First-principles data

crystal  space group  case  functional  remark  result  measured
ordered Al₀.₅Ga₁.₅O₃  Cm  -  GGA-PBEsol  -  average volume per atom 10 Å^3/atom  -
ordered Mg₀.₃₇₅Cd₀.₃₇₅Zn₀.₂₅S  C2/m  -  vdW-DF-cx  -  heat of formation -1.1 eV/atom  -
WMoO6  Pmc21  +0.5% biaxial strain in the (001) plane  vdW-DF-C09  -  hole effective mass (harmonic mean over directions) 1.718 m0  -
wurtzite aluminum nitride  P6₃mc  -  GW (G₀W₀@PBE)  -  calculated min. direct gap 5.619 eV  band gap 6.2 eV (wurtzite, 298 K)
Hf₂ZrNbO₈  Cmmm  -  LAK  doubtful: it includes the strain energy of another functional's geometry  heat of formation -3.6 eV/atom  -
ScInN2  P4/mmm  +3.38% shear strain between [100] and [001]  GGA-PBEsol  -  energy relative to the unstrained structure 5.493 meV/atom; shear stress σs 4.369 GPa  -
rhombohedral perovskite cesium germanium trichloride  -  -  GGA-PBE  -  a-axis length 7.742 Å; unit cell dimension c 9.741 Å; ρ 3.072 g cm⁻³; average nearest-neighbor distance 2.703 Å  CsGeCl3 (hexagonal): density 3.15 g/cm³ (298 K)
ordered Sn₀.₅Ge₀.₅S₀.₂₅Se₀.₇₅  Pm  -  rev-vdW-DF2  -  heat of formation -0.4 eV/atom  -